Silicon-site hafnium in α-quartz SiO$_{2}$ in P3$_{2}$21, trigonal (q = 0) was studied in DFT-r2SCAN, where its mean Bader charge on 4 O atoms at 1.9 Å from the defect centre equals -1.44 e, its net Bader charge of one silicon atom located 3.2 Å from the centre of the defect equals 3.22 e, its mean Bader charge on 3 Si atoms at 3.3 Å from the defect centre equals 3.22 e, its net Bader charge of one oxygen atom located 3.4 Å from the centre of the defect equals -1.62 e, its mean Bader charge on 2 O atoms at 3.5 Å from the defect centre equals -1.62 e and its mean Bader charge on 3 O atoms at 3.6 Å from the defect centre equals -1.62 e.